Q: What does r²SCAN+rVV10 give for a neutral F vacancy (next to 1 Mn and 2 Ni) in MnNiF4 (Cmmm) (24-atom cell, from the pure elements) (remark: doubtful: it includes the strain energy of another functional's geometry)?
A: The formation enthalpy is 5.37 eV.

When Ti (phase not stated) is measured, the mean surface energy is 1.69 J/m² (solid-vapor, at the melting point).
Q: What does GGA-PBE give for the (110) surface of Ti (Fm-3m) (5.7 Å film) (remark: doubtful: it includes the strain energy of another functional's geometry)?
A: The specific surface energy is 1.89 J/m^2.

Task: estimate the PW91 result for the (11-20) surface of RuIr (#166) (5.4 Å thick).
Answer: calculated VBM–CBM gap 0.00 eV

Q: What does GGA-PBEsol give for a neutral S vacancy in wurtzite zinc sulphide (36-atom supercell)?
A: The average outward movement of the atoms coordinating the defect site is -0.318 Å and the maximum host-atom displacement is 0.517 Å.

Q: What does r2SCAN meta-GGA give for HfTaTi<sub>2</sub>O<sub>8</sub> (#12)?
A: The mean Ti–neighbor distance (6 nearest neighbors) is 2.010 Å.

Task: estimate the vdW-DF-cx result for ordered HgS<sub>0.5</sub>Se<sub>0.5</sub> (#156).
Answer: calculated gap between the highest occupied and lowest unoccupied levels 0.000 eV

Q: What does GGA-PBE give for the (0001) surface of WRh<sub>3</sub> (#194) (4.4 Å thick)?
A: The DOS within ~0.2 eV of E<sub>F</sub> is 1.384 states/eV per atom.

Q: What does MACE-MPA-0 (machine-learned potential) give for ordered Sn<sub>0.2</sub>Si<sub>0.1</sub>Ge<sub>0.7</sub> (#8)?
A: The ΔH<sub>f</sub> is 0.05 eV/atom.

Task: estimate the r2SCAN meta-GGA result for neutral antisite Al on the B sublattice in BAlAs<sub>2</sub> (#115) (32 atoms per supercell, pure elements as reference) (remark: doubtful: it includes the strain energy of another functional's geometry).
Answer: formation enthalpy -1.93 eV

Task: estimate the r2SCAN meta-GGA result for the (100) surface of Hf<sub>2</sub>CSi (#44) (9.3 Å thick).
Answer: mean nearest-neighbor separation 2.185 Å, distance between the top and bottom atomic planes of the slab 8.148 Å and shortest interatomic distance 1.904 Å

Experiment gives HfO2 (phase not stated) an electron affinity of 2.7 eV.
Task: estimate the r2SCAN meta-GGA result for the (100) surface of HfO2 (P42/nmc) (3.5 Å film).
Answer: conduction band minimum below the vacuum level 1.96 eV

Task: estimate the GGA-PBEsol result for neutral antisite Al on the Ga sublattice (site 3 of 4) in InGa<sub>2</sub>AlP<sub>4</sub> (#160) (48-atom supercell).
Answer: average outward movement of the atoms coordinating the defect site 0.003 Å and maximum host-atom displacement 0.004 Å